Relaxed structures from a DFT study of Cl on Te's site at the Zn core of the 30° Shockley partial in ZnTe (F-43m)

They can include metastable forms and reference structures, such as a clean host or a free molecule. Learned potentials proposed many of the starting structures, and made any amorphous part.

The defect in the perfect supercell (ClTe287Zn288, charge -1), relaxed in r2SCAN:
576
Lattice="22.469 -21.184 0 22.469 21.184 0 0 0 17.2967" pbc="T T T"
Te 24.959 -15.008 -0.002
Te 12.482 -11.485 -0.002
Te 19.962 -11.49 -0.001
Te 27.452 -11.478 -0.001
Zn 14.978 -10.6 -0.002
Zn 22.458 -10.603 -0.001
Te 14.977 -7.95 -0.002
Te 22.455 -7.953 0
Zn 9.99 -7.06 -0.001
Zn 17.472 -7.064 -0.001
Zn 24.953 -7.07 0.001
Te 9.992 -4.411 -0.001
Te 17.469 -4.415 -0.001
Te 24.94 -4.42 0.002
Te 32.316 -4.448 0.034
Zn 5.007 -3.526 0
Zn 12.485 -3.524 -0.001
Zn 19.964 -3.529 0
Zn 27.436 -3.537 0.003
Te 5 -0.877 -0.001
Te 12.483 -0.875 -0.001
Te 19.965 -0.88 -0.001
Te 27.447 -0.887 0.002
Te 34.922 -0.833 0.005
Zn 7.494 0.01 -0.001
Zn 14.978 0.014 -0.001
Zn 22.463 0.001 0
Zn 29.945 -0.005 0.004
Te 22.465 2.648 -0.001
Te 29.949 2.646 0.001
Te 7.494 2.658 -0.001
Te 14.977 2.661 -0.002
Zn 17.473 3.55 -0.001
Zn 24.961 3.531 0
Zn 32.445 3.532 0.002
Zn 9.989 3.553 -0.001
Te 17.473 6.195 -0.001
Te 24.964 6.178 -0.001
Te 32.45 6.18 0
Zn 27.46 7.061 -0.001
Te 27.464 9.709 -0.001
Zn 22.467 10.598 0
Zn 29.959 10.593 -0.001
Te 29.964 13.241 -0.001
Zn 24.97 14.125 -0.002
Te 24.987 16.773 0.003
Zn 20.062 17.656 0.039
Te 40.086 -4.426 0.083
Zn 34.721 -3.44 0.055
Zn 17.497 14.116 0.078
Zn 33.716 -10.565 2.147
Te 33.701 -7.924 2.138
Zn 36.213 -7.053 2.11
Te 36.189 -4.392 2.066
Zn 38.716 -3.538 2.136
Zn 36.206 3.495 2.144
Te 16.222 9.737 2.149
Zn 21.213 -17.664 2.161
Te 21.215 -15.014 2.161
Te 28.711 -14.999 2.16
Zn 16.225 -14.141 2.156
Zn 23.711 -14.128 2.161
Te 16.223 -11.489 2.159
Te 23.709 -11.48 2.162
Te 31.21 -11.461 2.156
Zn 11.236 -10.597 2.16
Zn 18.718 -10.602 2.16
Zn 26.207 -10.596 2.161
Te 18.716 -7.951 2.161
Te 11.238 -7.948 2.16
Te 26.202 -7.949 2.163
Zn 13.732 -7.062 2.16
Zn 21.212 -7.066 2.162
Zn 28.705 -7.07 2.158
Te 6.254 -4.41 2.163
Te 13.731 -4.413 2.16
Te 21.206 -4.416 2.163
Te 28.657 -4.419 2.179
Zn 8.747 -3.525 2.161
Zn 16.224 -3.525 2.16
Zn 23.703 -3.534 2.165
Zn 31.142 -3.535 2.196
Te 1.253 -0.882 2.159
Te 8.743 -0.877 2.161
Te 16.224 -0.877 2.161
Te 23.707 -0.885 2.163
Te 31.187 -0.883 2.17
Te 38.694 -0.889 2.154
Zn 3.746 0.004 2.16
Zn 11.237 0.013 2.161
Zn 18.719 0.009 2.161
Zn 26.204 -0.003 2.164
Zn 33.682 0.012 2.177
Zn 41.192 -0.019 2.155
Te 26.208 2.646 2.162
Te 41.188 2.635 2.158
Te 3.745 2.652 2.16
Te 11.236 2.66 2.16
Te 18.719 2.657 2.161
Te 33.692 2.656 2.167
Zn 6.242 3.539 2.16
Zn 21.216 3.536 2.16
Zn 28.705 3.529 2.163
Zn 13.73 3.555 2.159
Te 13.729 6.2 2.156
Te 21.219 6.182 2.159
Te 28.708 6.178 2.161
Te 36.2 6.153 2.155
Zn 8.74 7.079 2.158
Zn 16.223 7.094 2.159
Zn 23.715 7.063 2.16
Zn 31.204 7.06 2.163
Te 23.721 9.71 2.16
Te 31.208 9.709 2.161
Zn 18.73 10.58 2.171
Zn 26.215 10.593 2.161
Te 18.772 13.215 2.2
Te 26.223 13.241 2.16
Zn 21.251 14.115 2.174
Zn 28.716 14.126 2.161
Te 21.284 16.761 2.198
Zn 23.76 17.654 2.179
Te 22.467 -18.542 4.323
Zn 24.962 -17.655 4.322
Te 17.472 -15.015 4.323
Te 24.963 -15.006 4.323
Zn 19.968 -14.131 4.323
Zn 27.461 -14.119 4.322
Te 12.483 -11.486 4.321
Te 19.966 -11.481 4.324
Te 27.461 -11.472 4.323
Zn 14.978 -10.6 4.321
Zn 22.463 -10.597 4.324
Zn 29.963 -10.587 4.318
Te 14.976 -7.95 4.322
Te 22.459 -7.948 4.325
Te 29.958 -7.94 4.322
Zn 9.994 -7.062 4.322
Zn 17.471 -7.064 4.323
Zn 24.958 -7.066 4.325
Zn 32.465 -7.065 4.306
Te 9.996 -4.413 4.322
Te 17.466 -4.414 4.323
Te 24.941 -4.417 4.331
Te 32.454 -4.412 4.32
Te 39.937 -4.418 4.324
Zn 5.015 -3.526 4.33
Zn 12.488 -3.524 4.322
Zn 19.96 -3.528 4.322
Zn 27.434 -3.532 4.341
Zn 34.966 -3.544 4.276
Te 4.999 -0.878 4.323
Te 12.484 -0.876 4.323
Te 19.963 -0.88 4.323
Te 27.448 -0.882 4.329
Te 34.948 -0.888 4.32
Te 42.441 -0.892 4.323
Zn 7.493 0.008 4.323
Zn 14.978 0.013 4.323
Zn 22.46 0.001 4.323
Zn 29.947 0 4.329
Zn 37.448 -0.012 4.316
Te 22.463 2.647 4.321
Te 29.951 2.65 4.327
Te 37.445 2.639 4.322
Te 7.492 2.655 4.323
Te 14.976 2.66 4.322
Zn 9.987 3.545 4.323
Zn 17.471 3.547 4.323
Zn 24.96 3.531 4.322
Zn 32.449 3.531 4.331
Zn 39.943 3.518 4.32
Te 9.987 6.191 4.322
Te 17.471 6.193 4.322
Te 24.965 6.177 4.321
Te 32.452 6.179 4.326
Zn 34.954 7.046 4.318
Zn 12.485 7.083 4.321
Zn 19.973 7.057 4.327
Zn 27.46 7.061 4.323
Te 12.483 9.726 4.319
Te 19.982 9.699 4.331
Te 27.467 9.708 4.321
Zn 14.98 10.618 4.315
Zn 22.475 10.586 4.327
Zn 29.961 10.593 4.322
Te 22.495 13.231 4.335
Te 29.968 13.24 4.321
Te 14.972 13.266 4.309
Zn 17.478 14.118 4.322
Zn 24.983 14.12 4.329
Te 24.998 16.768 4.338
Zn 19.969 17.641 4.321
Zn 22.467 21.175 4.321
Zn 21.217 -17.662 6.485
Te 21.218 -15.011 6.486
Te 28.71 -15.001 6.486
Zn 16.226 -14.133 6.486
Zn 23.714 -14.125 6.486
Te 16.223 -11.483 6.486
Te 23.714 -11.476 6.486
Te 31.207 -11.466 6.486
Zn 18.719 -10.598 6.486
Zn 26.214 -10.592 6.486
Zn 33.709 -10.579 6.485
Te 11.238 -7.95 6.485
Te 18.716 -7.948 6.486
Te 26.211 -7.944 6.486
Te 33.702 -7.933 6.485
Zn 13.732 -7.063 6.486
Zn 21.212 -7.064 6.486
Zn 28.713 -7.062 6.486
Zn 36.206 -7.054 6.485
Te 6.267 -4.412 6.485
Te 13.731 -4.414 6.486
Te 21.2 -4.415 6.486
Te 28.708 -4.412 6.487
Te 36.186 -4.403 6.488
Zn 8.757 -3.524 6.485
Zn 16.224 -3.526 6.486
Zn 23.692 -3.53 6.486
Zn 31.217 -3.536 6.486
Zn 38.693 -3.544 6.486
Te 1.251 -0.886 6.485
Te 8.744 -0.877 6.485
Te 16.222 -0.877 6.486
Te 23.704 -0.882 6.486
Te 31.199 -0.884 6.486
Te 38.692 -0.89 6.486
Zn 3.746 0 6.485
Zn 11.237 0.012 6.486
Zn 18.717 0.008 6.486
Zn 26.2 0.003 6.486
Zn 33.702 -0.016 6.486
Zn 41.19 -0.013 6.485
Te 3.745 2.649 6.485
Te 33.7 2.639 6.486
Te 41.191 2.639 6.486
Te 11.235 2.659 6.486
Te 18.718 2.655 6.486
Te 26.205 2.651 6.486
Zn 6.241 3.536 6.485
Zn 13.731 3.548 6.486
Zn 21.218 3.527 6.486
Zn 28.702 3.533 6.486
Zn 36.198 3.519 6.486
Te 13.73 6.193 6.486
Te 21.224 6.17 6.486
Te 28.708 6.181 6.486
Te 36.197 6.17 6.486
Zn 8.74 7.073 6.486
Zn 16.226 7.084 6.486
Zn 23.718 7.056 6.486
Zn 31.205 7.063 6.486
Te 16.223 9.73 6.486
Te 23.728 9.701 6.485
Te 31.208 9.711 6.486
Zn 18.725 10.594 6.485
Zn 26.221 10.588 6.485
Zn 33.708 10.583 6.486
Te 18.73 13.239 6.485
Te 26.237 13.234 6.485
Zn 21.225 14.118 6.485
Zn 28.727 14.124 6.485
Te 21.224 16.766 6.485
Zn 23.72 17.649 6.485
Te 22.467 -18.542 8.648
Zn 24.962 -17.655 8.648
Te 17.472 -15.015 8.648
Te 24.963 -15.006 8.648
Zn 19.968 -14.131 8.648
Zn 27.461 -14.119 8.649
Te 19.966 -11.481 8.647
Te 27.461 -11.472 8.649
Zn 14.978 -10.601 8.65
Zn 22.463 -10.597 8.647
Te 14.976 -7.95 8.649
Te 22.459 -7.948 8.647
Zn 9.994 -7.062 8.648
Zn 17.471 -7.064 8.648
Zn 24.958 -7.066 8.647
Te 9.996 -4.413 8.649
Te 17.466 -4.414 8.649
Te 24.941 -4.416 8.641
Te 39.937 -4.417 8.648
Zn 5.016 -3.526 8.64
Zn 12.488 -3.524 8.649
Zn 19.96 -3.528 8.649
Zn 27.435 -3.532 8.632
Te 4.999 -0.878 8.647
Te 12.484 -0.876 8.648
Te 19.963 -0.88 8.649
Te 27.448 -0.882 8.644
Te 42.441 -0.892 8.648
Zn 7.494 0.008 8.647
Zn 14.978 0.013 8.649
Zn 22.46 0.001 8.65
Zn 29.947 0.001 8.643
Te 37.446 2.639 8.649
Te 7.492 2.655 8.648
Te 14.976 2.66 8.65
Te 29.951 2.65 8.646
Zn 9.988 3.545 8.648
Zn 17.471 3.546 8.649
Zn 24.96 3.531 8.65
Zn 32.45 3.53 8.642
Te 9.987 6.191 8.649
Te 17.471 6.192 8.649
Te 32.452 6.179 8.647
Zn 19.973 7.057 8.644
Zn 27.46 7.061 8.649
Te 19.982 9.698 8.639
Te 27.467 9.708 8.65
Zn 22.475 10.586 8.644
Zn 29.961 10.593 8.649
Te 22.496 13.231 8.634
Te 29.968 13.241 8.65
Zn 17.479 14.118 8.648
Zn 24.984 14.12 8.641
Te 24.999 16.768 8.631
Zn 19.969 17.641 8.649
Zn 22.467 21.175 8.649
Te 12.483 -11.486 8.65
Zn 29.963 -10.587 8.653
Te 29.958 -7.94 8.65
Zn 32.466 -7.066 8.665
Te 32.453 -4.413 8.653
Zn 34.964 -3.543 8.697
Te 34.948 -0.888 8.653
Zn 37.45 -0.011 8.655
Te 22.463 2.647 8.65
Zn 39.944 3.518 8.65
Te 24.965 6.177 8.65
Zn 34.954 7.046 8.654
Zn 12.485 7.082 8.65
Te 12.483 9.726 8.652
Zn 14.98 10.618 8.656
Te 14.972 13.266 8.661
Zn 21.213 -17.664 10.81
Te 21.215 -15.014 10.81
Te 28.711 -14.999 10.811
Zn 16.225 -14.142 10.815
Zn 23.711 -14.128 10.81
Te 16.223 -11.489 10.812
Te 23.709 -11.48 10.809
Te 31.21 -11.461 10.816
Zn 11.236 -10.597 10.811
Zn 18.718 -10.602 10.811
Zn 26.207 -10.596 10.81
Zn 33.716 -10.567 10.824
Te 18.716 -7.952 10.81
Te 11.238 -7.948 10.811
Te 26.202 -7.949 10.809
Te 33.7 -7.925 10.834
Zn 13.732 -7.062 10.811
Zn 21.212 -7.066 10.809
Zn 28.705 -7.069 10.815
Te 6.255 -4.41 10.808
Te 13.731 -4.413 10.811
Te 21.206 -4.417 10.809
Te 28.658 -4.418 10.793
Zn 8.747 -3.525 10.809
Zn 16.224 -3.525 10.811
Zn 23.703 -3.534 10.808
Zn 31.145 -3.535 10.779
Zn 38.718 -3.538 10.836
Te 1.254 -0.882 10.812
Te 8.743 -0.877 10.809
Te 16.224 -0.877 10.811
Te 23.707 -0.885 10.81
Te 31.186 -0.883 10.803
Te 38.693 -0.89 10.818
Zn 3.746 0.004 10.81
Zn 11.237 0.013 10.81
Zn 18.719 0.009 10.811
Zn 26.204 -0.003 10.809
Zn 33.681 0.01 10.794
Zn 41.191 -0.019 10.816
Te 26.207 2.646 10.81
Te 41.188 2.635 10.813
Te 3.746 2.652 10.811
Te 11.236 2.66 10.811
Te 18.719 2.656 10.811
Te 33.692 2.655 10.806
Zn 6.242 3.539 10.811
Zn 21.216 3.536 10.812
Zn 28.704 3.529 10.81
Zn 36.206 3.495 10.828
Zn 13.73 3.554 10.812
Te 13.729 6.2 10.816
Te 21.219 6.182 10.813
Te 28.708 6.178 10.811
Te 36.2 6.153 10.817
Zn 8.74 7.079 10.813
Zn 16.224 7.093 10.812
Zn 23.715 7.063 10.811
Zn 31.204 7.06 10.809
Te 16.223 9.736 10.822
Te 23.721 9.709 10.811
Te 31.208 9.709 10.81
Zn 18.731 10.579 10.8
Zn 26.215 10.593 10.81
Te 18.774 13.214 10.769
Te 26.224 13.241 10.81
Zn 21.253 14.115 10.796
Zn 28.716 14.126 10.81
Te 21.287 16.76 10.77
Zn 23.762 17.654 10.79
Zn 36.211 -7.057 10.86
Te 36.191 -4.395 10.908
Te 32.319 -4.448 12.94
Te 40.092 -4.426 12.885
Zn 34.728 -3.443 12.92
Zn 17.5 14.117 12.889
Zn 20.067 17.656 12.928
Te 22.465 -18.539 12.973
Zn 24.961 -17.654 12.974
Te 17.468 -15.035 12.976
Te 24.959 -15.008 12.973
Zn 19.961 -14.142 12.974
Zn 27.458 -14.122 12.974
Te 12.482 -11.485 12.973
Te 19.963 -11.491 12.972
Te 27.452 -11.478 12.972
Zn 14.978 -10.6 12.972
Zn 22.458 -10.603 12.972
Zn 29.951 -10.589 12.982
Te 14.977 -7.95 12.972
Te 22.455 -7.953 12.971
Te 29.943 -7.948 12.974
Zn 9.99 -7.06 12.972
Zn 17.472 -7.064 12.972
Zn 24.953 -7.07 12.971
Te 9.992 -4.411 12.972
Te 17.469 -4.415 12.972
Te 24.941 -4.42 12.97
Zn 5.007 -3.526 12.971
Zn 12.485 -3.524 12.972
Zn 19.964 -3.529 12.972
Zn 27.437 -3.537 12.97
Te 5.001 -0.877 12.971
Te 12.483 -0.875 12.972
Te 19.965 -0.88 12.972
Te 27.447 -0.887 12.97
Te 42.446 -0.888 12.976
Te 34.92 -0.835 12.969
Zn 37.479 -0.087 13.041
Zn 7.494 0.01 12.972
Zn 14.978 0.014 12.973
Zn 22.463 0 12.973
Zn 29.945 -0.005 12.969
Te 22.464 2.648 12.973
Te 29.949 2.646 12.971
Te 37.447 2.585 12.988
Te 7.494 2.658 12.972
Te 14.977 2.661 12.973
Zn 17.473 3.549 12.973
Zn 24.961 3.531 12.973
Zn 32.444 3.532 12.97
Zn 39.934 3.494 12.986
Zn 9.989 3.552 12.973
Te 9.992 6.197 12.974
Te 17.473 6.195 12.973
Te 24.964 6.178 12.973
Te 32.45 6.181 12.971
Zn 34.952 7.048 12.974
Zn 12.485 7.112 12.977
Zn 19.97 7.075 12.975
Zn 27.46 7.061 12.972
Te 19.974 9.718 12.976
Te 27.464 9.71 12.972
Te 12.48 9.751 12.994
Zn 22.468 10.598 12.971
Zn 29.959 10.593 12.972
Zn 14.973 10.664 12.99
Te 22.479 13.243 12.975
Te 29.964 13.241 12.972
Te 14.996 13.304 13.01
Zn 24.97 14.125 12.972
Te 24.988 16.773 12.968
Zn 22.465 21.183 12.977
Zn 32.471 -7.123 13.071
Zn 21.179 -17.703 15.134
Te 21.2 -15.042 15.134
Te 28.716 -14.995 15.134
Zn 16.224 -14.14 15.134
Zn 23.696 -14.143 15.134
Te 16.223 -11.489 15.134
Te 23.701 -11.492 15.134
Te 31.219 -11.449 15.134
Zn 18.718 -10.602 15.134
Zn 26.2 -10.603 15.134
Zn 33.688 -10.427 15.135
Te 18.716 -7.952 15.134
Te 26.192 -7.955 15.134
Te 11.237 -7.947 15.134
Te 33.872 -7.833 15.133
Zn 13.731 -7.062 15.134
Zn 21.212 -7.067 15.134
Zn 28.695 -7.078 15.134
Zn 37.345 -6.102 15.123
Te 6.254 -4.41 15.134
Te 13.731 -4.413 15.134
Te 21.206 -4.417 15.134
Te 28.663 -4.424 15.134
Cl 35.31 -4.107 15.138
Zn 38.664 -4.118 15.131
Zn 8.746 -3.524 15.134
Zn 16.225 -3.525 15.134
Zn 23.702 -3.535 15.134
Zn 31.161 -3.539 15.134
Te 38.635 -1.2 15.134
Te 1.258 -0.883 15.133
Te 8.743 -0.876 15.134
Te 16.224 -0.877 15.134
Te 23.707 -0.886 15.134
Te 31.18 -0.887 15.135
Zn 41.073 -0.138 15.133
Zn 3.749 0.004 15.134
Zn 11.237 0.015 15.134
Zn 18.72 0.009 15.134
Zn 26.205 -0.003 15.135
Zn 33.666 0.014 15.137
Te 26.207 2.646 15.135
Te 41.159 2.553 15.134
Te 3.749 2.652 15.134
Te 11.237 2.662 15.134
Te 18.72 2.657 15.134
Te 33.689 2.66 15.134
Zn 6.244 3.543 15.134
Zn 21.217 3.536 15.134
Zn 28.704 3.528 15.135
Zn 36.203 3.504 15.134
Zn 13.731 3.558 15.134
Te 13.731 6.202 15.134
Te 21.22 6.182 15.134
Te 28.707 6.177 15.134
Te 36.198 6.158 15.134
Zn 8.745 7.095 15.134
Zn 16.226 7.096 15.134
Zn 23.715 7.065 15.134
Zn 31.203 7.061 15.134
Te 16.231 9.738 15.135
Te 23.719 9.712 15.134
Te 31.207 9.71 15.134
Zn 18.721 10.637 15.133
Zn 26.213 10.594 15.134
Zn 33.705 10.587 15.134
Te 26.222 13.242 15.134
Te 18.713 13.274 15.133
Zn 21.206 14.127 15.133
Zn 28.715 14.126 15.134
Te 21.256 16.776 15.133
Zn 23.738 17.65 15.133
Zn 32.473 -7.122 17.197
Zn 37.48 -0.086 17.228
Te 22.465 -18.539 17.294
Zn 24.96 -17.654 17.293
Te 17.468 -15.034 17.292
Zn 19.962 -14.142 17.293
Zn 27.458 -14.122 17.293
Zn 29.951 -10.589 17.287
Te 29.944 -7.948 17.294
Te 42.445 -0.888 17.291
Te 37.447 2.586 17.281
Zn 39.934 3.494 17.282
Te 9.992 6.198 17.294
Zn 34.952 7.048 17.294
Zn 12.485 7.113 17.291
Zn 19.969 7.075 17.293
Te 19.973 9.719 17.291
Te 12.481 9.752 17.274
Zn 14.973 10.671 17.278
Te 22.478 13.243 17.292
Te 14.993 13.31 17.251
Zn 22.464 21.183 17.29
